HfNCl* on Hf/N-terminated HfN(100) by rev-vdW-DF2 → shortest bond from adsorbate Hf to surface N 2.09 Å, shortest bond from adsorbate Hf to surface Hf 2.98 Å, shortest bond from adsorbate Cl to surface Hf 2.66 Å, shortest bond from adsorbate N to surface Hf 1.96 Å, Hf-Cl bond length within the adsorbate 2.60 Å, Hf-N bond length within the adsorbate 1.92 Å
Br atom loss from gas-phase AlClBr2⁻ to give AlClBr⁻ by ωB97M-V//ωB97X-D3(BJ) (remark: not checked against measurements) → dissociation energy at 0 K 3.07 eV
free-standing (001) slab of tetragonal (P42/nmc) ZrO2 with 2 cation layers, indexing cell: 3.6 × 3.6 × 5.2 Å, adsorbates: none by r²SCAN+rVV10 (remark: not checked against measurements) → surface energy (mean of both faces) 1.5 J/m2, energy relative to the bulk monoclinic (P21/c) phase 1291.8 meV per cation, energy of the crystal that it was cut from relative to the bulk monoclinic (P21/c) phase 60.9 meV per cation, magnitude of the difference between its faces' vacuum levels 0.00 eV
β-Si3N4(10-10) with 4.5 NH2 and 4.5 NH per nm², reaction NH2* + H2S → SH* + NH3 (surface group's replacement), 1.32 nm² cell by HSE06-D3(BJ)//r²SCAN+rVV10 (remark: not checked against measurements) → adsorption energy before reaction (negative if bound) -0.52 eV, reaction energy (from the separated reactants to the separated products) 0.09 eV, reaction energy (from the separated reactants to the separated products, at the best site found) -0.03 eV, reaction energy (from the separated reactants to the adsorbed products, before desorption) -0.34 eV, desorption energy of the gaseous product 0.43 eV
single Cl-for-O substitution in an amorphous oxide with cation composition In:Ga:Zn = 5:1:3, O position with an original first shell of Ga at 1.79 Å, Zn at 1.88 Å and In at 2.10 Å, E_C − E_F = 0, w.r.t. ½Cl2 and ½O2 by HSE06 (relaxed in HSE06) (remark: a learned potential made the glass; not checked against measurements; one site in one model) → formation energy (charge +1) 1.99 eV
SiF2 adsorbed on the Mo(110) surface precovered with 14.3 × 10^14 Si atoms/cm², supercell area of 1.12 nm² by RPBE//rev-vdW-DF2 (remark: the same calculation in rev-vdW-DF2 missed its lab check on clean surfaces) → adsorption energy (negative if bound) -1.21 eV, change in adsorption energy from the clean surface (positive if weaker) 0.71 eV
O interstitial in amorphous In-Zn-O (In:Zn = 1:2), at a site where it rests at charge 0 as a peroxide ion, with O bonded to Zn at 2.00 Å, Zn at 2.07 Å, In at 2.24 Å, and O bonded to In at 2.19 Å, In at 2.51 Å by DD-PBE0 (remark: a learned potential made the glass; not checked against measurements, and a related check on crystals missed; one site in one model) → transition level below conduction band (0/-2) 1.05 eV, transition level above valence band (0/-2) 1.77 eV
alpha-Al2O3, La substitutional on Al, isotropic average, charge-neutral defect, La displaced from the lattice site after relaxation by HSE06 (partly with r²SCAN force constants) + T-matrix and Boltzmann transport (remark: the same calculation in r2SCAN missed its lab check; may not be converged in the phonon mesh) → lattice thermal conductivity at 300 K (1e17 defects/cm³) 37.3 W/(m K), lattice thermal conductivity at 300 K (1e18 defects/cm³) 37.0 W/(m K), lattice thermal conductivity at 300 K (1e19 defects/cm³) 34.7 W/(m K), lattice thermal conductivity at 300 K (1e20 defects/cm³) 25.1 W/(m K), lattice thermal conductivity at 300 K (1e21 defects/cm³) 11.1 W/(m K)
initially bare Rh(111), after adsorbing 12.1 H per nm², reaction H(g) → H(surface), 0.75 nm² cell by RPBE//r²SCAN+rVV10 (remark: r2SCAN+rVV10 missed its lab check; its electronic state is in doubt; r2SCAN+rVV10's magnetism here may be an artefact) → mean reaction energy (from zero up to this coverage) -2.62 eV
isolated iridium adatom on TiN(111) with NH groups filling all nitrogen sites of the next growth layer, not reacted with the substrate by PBEsol (remark: the same calculation in r2SCAN+rVV10 missed its lab check; rests on an intact structure that is metastable against reacting with the surface; an idealized termination) → binding energy against the free atom (positive if bound) 4.43 eV
4H-SiC:Sb (P63mc, 1.56% of Si sites, [Sb] = 7.6×10²⁰ cm⁻³), periodic supercell, dopant charge state q = 0, h site next to 4 C, undoped r2SCAN cell parameters, site point group 3m, SOC not included by LAK on r²SCAN geometries (remark: not checked against measurements; another form is close in energy, and other methods may prefer it) → Fermi level above the conduction band edge (undoped host with as many electrons in jellium) 0.285 eV
amorphous In-Ga-Zn oxide (In:Ga:Zn = 1:4:1), Zn atom (bonded to 5 O at 1.99 to 2.32 Å), defect-free, quenched sample 1 by HSE06 on r²SCAN geometries (remark: such values missed their lab check; a learned potential made the glass) → quadrupole coupling C_Q of ⁶⁷Zn -12.1 MHz
initially bare W(110), after adsorbing 7.1 O per nm², removal of one surface atom as WO2(g), 0.85 nm² cell by RPBE//r²SCAN+rVV10 (remark: not checked against measurements; an upper bound) → removal energy (at the easiest site found, with any ligands taken from the surface) 8.50 eV
aqueous [TaF5(H2O)2], capped octahedral, singlet by B3LYP-D4/C-PCM with no outer waters → highest harmonic wavenumber 3800 cm-1
the aqueous cleavage of the Si-O bond of SiF3-OSiH3 (a cluster model of SiO2) by HF with H3O⁺, 3 further explicit waters, etchant at 1 mol/L, its parts already together, associative path by PBE0-D3(BJ)/SMD//B3LYP-D4 (remark: this method missed its lab check) → Gibbs energy barrier at 25 °C (largest rise from the reactants or any minimum reached first) 54.6 kJ/mol, log10 of the Eyring rate per bond in s⁻¹ (25 °C, 1 mol/L of preassociated etchant) 3.2
a-InGaZnO (In:Ga:Zn = 1:3:2), H atom (neighbours Ga at 1.55 Å (which has 3 O); nearest O at 2.48 and 2.49 Å) at an O vacancy holding one H (charge 0; as H on metal; the missing O was bonded to 2 Ga and 1 Zn; nearest metals Zn at 1.4 Å, Ga at 1.9 Å, Ga at 2.3 Å, Zn at 3.1 Å and Zn at 3.7 Å) by r2SCAN (remark: not checked against measurements; a learned potential made the glass; this form is never the stable one in HSE06) → isotropic ¹H hyperfine coupling 1.3 MHz, principal ¹H hyperfine value (smallest in size) 0.5 MHz, principal ¹H hyperfine value (middle in size) 0.6 MHz, principal ¹H hyperfine value (largest in size) 3.0 MHz
a-SiO2 (4.1 OH/nm²), reaction O-[C2H6ClSi]* + MoO2Cl2 → O-MoOCl2(O[C2H6ClSi])* at a full inhibitor layer of dichlorodimethylsilane (bound by SiMe2Cl2 + H* → SiC2H6Cl* + HCl; 2.8 per nm²), A = 1.45 nm², P = 10 Pa by transition-state theory on HSE06-D3(BJ)//r²SCAN+rVV10 (remark: not checked against measurements; one patch of a glass that a learned potential made; the slab has a lower form; with estimated vibrations) → log10 of the rate constant of the reaction from the adsorbed state in s⁻¹ (400 °C) -0.7
gaseous ZnH(hmds)⁻, doublet, anion of: (bis(trimethylsilyl)amido)hydridozinc by ωB97X-D3(BJ) (remark: the ion is at best metastable) → Hirshfeld charge on the Zn atom 0.01 e, Hirshfeld charge on the lone H on the central Zn -0.25 e, Hirshfeld charge on the bis(trimethylsilyl)amido ligand -0.76 e, Hirshfeld spin population on the Zn atom 0.69, Hirshfeld spin population on the lone H on the central Zn 0.10, Hirshfeld spin population on the bis(trimethylsilyl)amido ligand 0.21
beta-Ga2O3 in C2/m, Pd on Ga's site, in its lowest form at each charge by DD-r²SCAN (remark: not checked against measurements) → transition level above valence band (+1/0) 2.97 eV, pressure coefficient of the transition level's height above the valence band (+1/0) 19 meV/GPa, pressure coefficient of the transition level's depth below the conduction band (+1/0) 26 meV/GPa
InGaZnO4 in the amorphous phase, Zn atom (neighbours O at 1.99, 1.99 and 2.00 Å; H at 1.59 Å; nearest metal Zn at 2.69 Å; 1.59 Å from the defect) at an O vacancy holding two H (charge 0; as two H on metals; the missing O was bonded to 1 Ga and 3 Zn; nearest metals Zn at 1.7 Å, Zn at 1.9 Å, Zn at 2.5 Å, Ga at 3.1 Å and In at 3.4 Å) by LAK ΔSCF on r²SCAN geometries (remark: not checked against measurements; a learned potential made the glass) → core-level Zn 2p binding-energy shift (relative to its element's mean in the defect-free film) 0.18 eV
Mo(NtBu)2(NMe2)2 adsorbed on bare Ru(0001), non-dissociative adsorption, θ = 0.63 nm⁻² by rev-vdW-DF2 (remark: partly dissociated, with a bond stretched by over 18%) → shortest bond from adsorbate Mo to surface Ru 2.34 Å
vapor-phase oxidative addition (OA) step PtCl2(CO)2 + H2 → PtH2Cl2(CO)2 by ωB97M-V//ωB97X-D3(BJ) (remark: this method missed its lab check on transition metals' reaction enthalpies) → reaction enthalpy at 298 K 69.8 kJ/mol, Gibbs energy of reaction at 100 °C and 1 bar 110.3 kJ/mol, Gibbs energy of reaction at 200 °C and 1 bar 121.8 kJ/mol, Gibbs energy of reaction at 300 °C and 1 bar 133.6 kJ/mol, Gibbs energy of reaction at 400 °C and 1 bar 145.5 kJ/mol
H:Si(001)-2×1, band of the Si-H stretch of SiH bonded to three Si (2 modes per cell) at the reacting site after the step H* + H* → H2(g) (with one atom from each of two neighbouring top atoms that aren't dimerised (SiH-H and SiH-H); each site atom also has an outer H), 2.4 nm² surface cell by PBEsol (remark: not checked against measurements; the product may have lower forms; rough, from few k-points) → infrared intensity (per cell, summed over both in-plane directions) 37 km/mol
polar o-phase (Pca21) HfO2 (101) film with 4 layers of metal ions and vacuum on both sides, polarization along c, 1 OH⁻ adsorbed on the positive surface and 1 H⁺ on the negative surface per 36 Å² cell by one-shot HSE06 on r²SCAN+rVV10 orbitals and geometries (remark: not checked against measurements) → surface energy (mean of both faces, relative to the crystal and free H2O at 0 K) 1.2 J/m2, energy relative to the bulk monoclinic (P21/c) phase and free H2O at 0 K 764.9 meV per cation, energy of the crystal that it was cut from relative to the bulk monoclinic (P21/c) phase 71.9 meV per cation, energy change from the bare film (per pair of charges put on the faces, taking up H2O, negative if favorable) -2.599 eV